DFT results

compound  system  theory  remark  isotropic hyperfine coupling constant of ¹⁷⁷Hf [MHz]  axial part (A∥ − A$_{iso}$)/2 of the ¹⁷⁷Hf hyperfine tensor [MHz]
monoclinic hafnium oxide  $\mathrm{F_{O}}$–$\mathrm{Mg_{Hf}}$ pair, charge 0, spin 1/2, on the O site with 3 Hf at a mean 2.08 Å, about C1 symmetry, nucleus: Hf with 7 O at 2.04 to 2.23 Å, 2.23 Å from the atom with the most spin  DD-PBE0 on HSE06 geometries  this charge is never the stable one; the isotropic part lacks core polarization  -16.4  -0.59